DFT results

With PBE+D3(BJ), we obtain for an ultrathin sheet of Sc₂Bi₂As₃I₃ in C2/m, monoclinic (2 layers) a work function Φ of 4.98 eV.
Calculations on the (010) surface of TiSi in Cmmm, orthorhombic (6.2 Å film) with PBEsol yield a work function Φ of 3.66 eV.